Formula	Case	Method	Remark	Result
gaseous Nb(NtBu)(OH)2	name: (tert-butylimido)dihydroxoniobium	ωB97M-V//ωB97X-D3(BJ)	not checked against measurements	ionisation energy (vertical) 7.15 eV; IP_ad 6.79 eV; E(neutral) − E(anion) with both at the neutral equilibrium geometry 0.61 eV; adiabatic electron affinity (EA_a) 0.77 eV; vertical photodetachment energy of the anion 0.82 eV
extra copper atom in compacted amorphous SiO2	charge 0 e, most stable site in each amorphous cell, cell-averaged	r²SCAN+rVV10 on r²SCAN geometries	not checked against measurements; the glass is a bond-switching model	solution energy referenced to bulk Cu 3.20 eV; incorporation energy relative to an isolated Cu atom -0.93 eV
amorphous InZnO_x (In/Zn = 1/3)	O atom (of a hydroxyl; neighbours Zn at 1.98 Å (which has 4 O), In at 2.17 Å (5 O), Zn at 2.33 Å (5 O); H at 0.996 Å; 1.0 Å from the defect) at interstitial H (charge +1; as a hydroxyl; nearest metals Zn at 2.5 Å, In at 2.6 Å, Zn at 2.6 Å, Zn at 2.6 Å and Zn at 2.6 Å)	r²SCAN with a full core hole	such values missed their lab check; a learned potential made the glass	chemical shift of the O K absorption edge onset vs. the same atom with the defect absent 1.84 eV; O K-edge XAS spectral centroid relative to that of the same atom in the absence of the defect 0.81 eV
amorphous InGaZnO4 with 6.9 OH per nm²	reaction O-SnBr3* + H2O → O-SnBr2(OH)* + HBr (co-reactant's ligand exchange; following O-H* + SnBr4 → O-SnBr3* + HBr; the grafted Sn is bonded to two O of the surface), 1.16 nm² cell	rev-vdW-DF2//r²SCAN+rVV10	not checked against measurements; one patch of a glass that a learned potential made	energy of adsorption before reaction, with negative values for bound states -0.87 eV; energy change on going from the separated reactants to the separated products 1.08 eV; ΔE_rxn from the separated reactants to the separated products, at the most favourable site found 0.30 eV; reaction energy to the adsorbed product state, referenced to the separated reactants, before desorption 0.75 eV; ΔE_des of the gaseous product 0.33 eV